First-principles data

Formula  Space group  Functional  Volume [Å³ per atom]
cubic ordered K₀.₇₅Na₀.₂₅H  Pm3̄m, #221  DFT-r2SCAN  20.7
YFeAl5  P4/mmm  DFT-r2SCAN  17.5